* hexagonal AuKCl2 (P6_3/mmc): HISS+SOC elastic modulus C$_{33}$ 26.98 GPa, elastic modulus C$_{44}$ 0.90 GPa, isotropic Poisson ratio (VRH) 0.414, longitudinal sound velocity v$_{l}$ (polycrystalline) 1.977 km/s, polycrystalline shear wave velocity 0.758 km/s, Debye characteristic temperature from elastic data 75.75 K
* tetragonal LiAlSnS$_{4}$ (I$\bar{4}$, #82): SevenNet-l3i5 (machine-learned potential) elastic modulus C$_{44}$ 23.49 GPa, isotropic Poisson ratio (VRH) 0.258, longitudinal sound velocity v$_{l}$ (polycrystalline) 3.973 km/s, polycrystalline shear wave velocity 2.269 km/s, Debye characteristic temperature from elastic data 260.1 K